First-principles data

Within harmonic transition-state theory on RPBE//rev-vdW-DF2, the reaction ZrCp2Cl* → ZrCp2* + Cl* on Al-terminated D023-ZrAl3(110) (remark: the barrier may be far too high, as the path may not begin at the reactant's lowest pose) is found to have a decadic logarithm of the forward rate coefficient in s⁻¹ at 200 °C of 1.1, a decadic logarithm of the forward rate coefficient in s⁻¹ at 300 °C of 3.0, a decadic logarithm of the forward rate coefficient in s⁻¹ at 400 °C of 4.4 and a log10 of the reverse reaction rate per site in s⁻¹ at unit coverages and 300 °C of 5.4.